Calculated properties

We ran r²SCAN on monoclinic La2CoRh2Ni [C2/m] (uniaxial strain ∥ [010]: -0.8%) and found that its distance from cobalt to the furthest atom in its first coordination sphere is 2.640 Å and its average Poisson strain is 0.278 %.
When monoclinic CoAsO4 [C2/m] (at p = 6 GPa) is calculated with r2SCAN+D3(BJ), the distance from cobalt to the furthest atom in its first coordination sphere is 1.894 Å and the relative volume variation is -8.534 %.
We ran r²SCAN on LaYRu2Co2B4 [C222] (+1.5% uniaxial strain along [100]) and found that its distance from cobalt to the furthest atom in its first coordination sphere is 2.056 Å and its average Poisson strain is -0.323 %.
We ran r²SCAN on orthorhombic RuCoAl [Cmcm] (-0.8% (001) biaxial strain) and found that its distance from cobalt to the furthest atom in its first coordination sphere is 2.984 Å and its strain perpendicular to the (001) plane is 0.489 %.
We ran r²SCAN on CoNiB2 [Amm2] (at 8 GPa) and found that its distance from cobalt to the furthest atom in its first coordination sphere is 2.116 Å and its relative volume variation is -2.529 %.
We ran r²SCAN on orthorhombic MnCoPtNi [Pmmm] (-1.5% (001) biaxial strain) and found that its distance from cobalt to the furthest atom in its first coordination sphere is 2.625 Å and its strain perpendicular to the (001) plane is 1.592 %.